Computed values

NaSmP$_2$S$_6$ (P2$_1$/c) by r2SCAN => formation energy -1.1 eV per atom
Hf$_4$PdZn (Cmmm) by r2SCAN => unscreened plasma energy of free electrons 2.98 eV, least unscreened plasma energy over polarisations 2.88 eV, lowest plasmon 15.93 eV, sunlight absorbed by an opaque piece 43 %, daylight through a 10 nm film 22 %, width of hyperbolic range 0.00 eV
CaRhSi$_3$ (I4mm) by r2SCAN => interband ε2 (3 eV) 12, interband ε2 (5 eV) 7.9
Tl$_2$WF$_7$ (Cc) by r²SCAN+U => sizes of spin moments (with spin-orbit coupling, W) 0.46 μB, net spin moment (with spin-orbit coupling) 0.97 μB per formula unit
Fr3(HSeO4)(SeO4) (Cm) by r2SCAN => field gradient Vzz (H) 1.53 ×10²¹ V/m², field gradient's asymmetry (H) 0.30, quadrupole coupling size (H) 0.106 MHz, highest NQR line (H) 0.087 MHz
TiNb$_{14}$Ir (Cmmm) by r2SCAN => field gradient Vzz (Ti) 3.35 ×10²¹ V/m², field gradient's asymmetry (Ti) 0.44, quadrupole coupling size (Ti) 20.0 MHz, highest NQR line (Ti) 4.20 MHz
Rh$_6$Ga$_5$Sn (Cmmm) by r2SCAN => nearest neighbours (Rh–Ga) 2.59 Å, nearest neighbours (Rh–Sn) 2.69 Å
C$_{18}$H$_{16}$FNO (P2$_1$) by r²SCAN+rVV10 => mean Bader charge (C) 0.06 e, mean Bader charge (H) 0.06 e, mean Bader charge (O) -0.74 e, mean Bader charge (N) -0.57 e, mean Bader charge (F) -0.70 e
Ce$_5$AmP$_6$ (C2/m) by r²SCAN+rVV10 => largest spin moment within a sphere 6.17 μB
PtV2Te6 (C2/m) by r²SCAN+rVV10 => electrons per atom (filled shells, Te 5p) 4.2, band centre from the Fermi level (filled shells, Te 5p) -3.26 eV
CsNbO(SO$_4$)$_2$ (Pnma) by r²SCAN shifted to the HSE06 gap => onset of direct absorption at 1 per μm 4.74 eV, theoretical onset above band gap 0.14 eV, onset of direct absorption at 10 per μm 5.17 eV, direct absorption at 589 nm 0.00 per μm, efficiency of an ideal solar cell 0.5 μm thick by direct absorption 0.0 %
Zr2AgGa2 (C2/m) by r2SCAN => unscreened plasma energy of free electrons 2.97 eV, least unscreened plasma energy over polarisations 2.70 eV, lowest plasmon 14.65 eV, sunlight absorbed by an opaque piece 46 %, daylight through a 10 nm film 31 %, width of hyperbolic range 0.00 eV